Q: What does DFT-HSE06 give for WTaAl2 [Cmmm, No. 65]?
A: The lowest optical-branch frequency at the BZ center (negative for an imaginary mode) is 46.01 cm^-1.

Q: What does DFT-PBEsol give for Cd6Te5Se [P31m, No. 157]?
A: The mean atomic volume is 33.1 A^3/atom.